{"formula": "LaAu4Ag2", "sg": "I4/mmm", "xc": "hybrid DFT (HSE06)", "volume [Å³/atom]": 20.4}
{"formula": "Ag1 Br1 I2 K2", "sg": "Immm", "xc": "PET-OMat-S (machine-learned potential)", "lowest optical phonon at the zone centre (negative if imaginary) [cm⁻¹]": -50.41}
{"formula": "F5 Hg1 Rb2", "sg": "P4/mmm", "xc": "PET-MAD-S 1.6 (machine-learned potential)", "remark": "without LO-TO splitting", "highest zone-center phonon [cm-1]": 504}
{"formula": "Bi2 O2 Te1", "sg": "I4/mmm", "case": "biaxially strained by +1.6% in the (001) plane, cell otherwise fixed", "xc": "DFT (r2SCAN)", "remark": "without LO-TO splitting", "highest zone-center phonon [cm-1]": 368}
{"formula": "Ag2 Al1 B1 Se4", "sg": "I4̄", "xc": "mBEEF", "volume [Å³/atom]": 22.0}
{"formula": "Hf1 Pt1 Ru1 Sb2 Ti1", "sg": "Cc", "case": "+0.8% [010] uniaxial strain", "xc": "DFT-PBEsol", "remark": "doubtful", "mean electronic relative permittivity": 18.45, "long-wavelength refractive index (mean over directions)": 4.295}
{"formula": "CdZnSi2P4", "sg": "I-4", "xc": "hybrid DFT (HSE06)", "hole mass (harmonic mean over directions) [m_e]": 0.360}
{"formula": "Hf1 In1 Ir2", "sg": "P4/mmm", "xc": "DFT (r2SCAN)", "volume [Å³/atom]": 16.9}